## alpha-quartz silica [#154], complex formed by As at the Si position and F at the O position (AsSi–FO), charge state 0, C1 symmetry
r²SCAN results
bond length F-Si (at the defect): 1.573 Å
net spin moment: 0 μB